{"compound": "NaLaTi2O6 (sodium lanthanum titanate)", "space_group": "I-42m, tetragonal", "system": "uniaxial strain ε = -2.25% along [001]", "method": "PBEsol", "ΔE vs. the undeformed cell [meV/atom]": 5.618, "uniaxial normal stress (compression negative) [GPa]": -7.050}
{"compound": "Al7PAs6", "space_group": "Imm2", "system": "+0.5% biaxial strain in the (001) plane", "method": "GFN1-xTB (tight binding)", "ΔE vs. the undeformed cell [meV/atom]": 0.261, "direction-averaged in-plane stress σip (positive for tension) [GPa]": 0.384}
{"compound": "ordered Hf0.5Zr0.5Ge0.5Si0.5O4", "space_group": "I-4, tetragonal", "system": "under biaxial strain of +1.6% in the (001) plane", "method": "LDA", "computed smallest valence-to-conduction band gap at the same k-point [eV]": 3.851}
{"compound": "GeSe2 (germanium diselenide)", "system": "two-dimensional (2D) nanosheet", "method": "LDA", "ΔEf [eV atom⁻¹]": -0.09}
{"compound": "ordered NiSi0.25Ge0.75", "space_group": "I4mm, tetragonal", "method": "PBE", "average volume per atom [Å³/atom]": 13.0}
{"compound": "ordered CuIn0.5Al0.5O2", "space_group": "C2/m, monoclinic", "method": "PBE", "remark": "doubtful", "harmonic average of the effective mass of holes over crystal directions [m0]": 2.985}
{"compound": "GaAl5As4Sb2", "space_group": "P1, triclinic", "system": "under biaxial strain of +1% in the (100) plane", "method": "PBE", "me* [m0]": 0.07}
{"compound": "LiCu3In2", "space_group": "P-3m1", "method": "MACE-MPA-0 (machine-learned potential)", "ΔEf [eV atom⁻¹]": 0.07}